Q: What does DFT-r2SCAN give for Ga5N3As2 [R3m]?
A: The lowest optical phonon at the zone centre (negative if imaginary) is 50.26 cm⁻¹.

Task: estimate the PET-OMat-S (machine-learned potential) result for PtCoO2 [R-3m].
Answer: lowest optical phonon at the zone centre (negative if imaginary) 156.3 cm⁻¹